Simulation summary

At the optB88-vdW//rev-vdW-DF2 level, Ru(cyclo-CCHCHCHCH)(C2H5)(CO)2* → Ru(C2H5)(CO)2* + cyclo-CCHCHCHCH* on Ru(0001) (remark: this method puts whole depositions too far uphill; a ligand is bound by another atom than usual) shows a reaction energy E_rxn, non-interacting separate adsorbates of 0.59 eV. At the optB88-vdW//r2SCAN+rVV10 level, the reaction Hf(NMe2)4 → C8H23HfN4* + H* (by C-H scission; Hf(NMe2)4 = tetrakis(dimethylamido)hafnium) at a full inhibitor layer of (dimethylamino)trimethylsilane (bound by SiMe3(NMe2) → SiC5H14N* + ½ H2; 2.0 per nm²) on clean Mo(110) (simulation cell cross-section 1.54 nm²) (remark: not checked against measurements; the inhibitors move aside, over an unknown barrier) shows an energy of the adsorbed products relative to the separated reactants of 0.11 eV.